Simulation summary

formula; case; functional; result
reactant complex (RC) for MoOCl4 + Si(OOH)(OSiH3)3 → MoO(OOSi(OSiH3)3)Cl3 + HCl in the gas phase; "singlet; second reactant: a molecular model of a hydroperoxide; surface modeled: silica"; ωB97X-D3(BJ); "H-Cl distance (bond that the reaction forms) 2.71 Å; H-Cl Mayer bond order (bond that the reaction forms) 0.00"
gas-phase transition state leading from MoOCl4 + SiH3OH to MoO(OSiH3)Cl3 + HCl; "singlet path; second reactant: a molecular model of a lone silanol, in its smallest model; surface modeled: silica"; ωB97X-D3(BJ); "H-Cl distance (forming bond) 1.53 Å; H-Cl Mayer bond order (forming bond) 0.55"
BCl3 + SiH2Cl2 → BCl2SiHCl2 + HCl silylation transition state in the gas phase; singlet reaction channel; ωB97X-D3(BJ); "H-Cl distance (forming bond) 1.48 Å; H-Cl Mayer bond order (forming bond) 0.51"
gas-phase adduct of IrCl(CO)3 with N2H4 preceding protonolysis to Ir(NH2NH)(CO)3 and HCl; total electron spin 0; ωB97X-D3(BJ); "H-Cl distance (bond that the reaction forms) 2.45 Å; H-Cl Mayer bond order (bond that the reaction forms) 0.06"
post-reaction complex of the silylation Al(CH3)2Cl + SiHCl3 → Al(SiCl3)(CH3)2 + HCl in the gas phase; total electron spin 0; ωB97X-D3(BJ); "H-Cl distance (bond that the reaction forms) 1.31 Å; H-Cl Mayer bond order (bond that the reaction forms) 0.87"
post-reaction complex of the silylation SnCl2 + SiH4 → Sn(SiH3)Cl + HCl in the gas phase; total electron spin 0; ωB97X-D3(BJ); "H-Cl distance (bond that the reaction forms) 1.29 Å; H-Cl Mayer bond order (bond that the reaction forms) 0.92"
the transition state of the gas-phase protolysis ZrCl4 + N2H4 → Zr(NH2NH)Cl3 + HCl; singlet path; ωB97X-D3(BJ); "H-Cl distance (forming bond) 1.29 Å; H-Cl Mayer bond order (forming bond) 0.92"
gas-phase transition state leading from HCl + Si(NH2)(OSiH3)3 to NH3 + SiCl(OSiH3)3; "singlet path; second reactant: a molecular model of an amino group on oxide; surface modeled: silicon oxynitride"; ωB97X-D3(BJ); "H-Cl distance (breaking bond) 2.16 Å; H-Cl Mayer bond order (breaking bond) 0.13; Si-N distance (breaking bond) 1.88 Å; Si-N Mayer bond order (breaking bond) 0.83; H-N distance (forming bond) 1.03 Å; H-N Mayer bond order (forming bond) 0.89"